Computed values

Task: estimate the r²SCAN result for NaCl3 (space group R-3m) (uniaxial [1-100] strain of +0.5%) (remark: doubtful: the cells may differ in a second way, such as a distortion that only some of them made, so their differences needn't come from the stated change).
Answer: average electron effective mass 0.70 m_0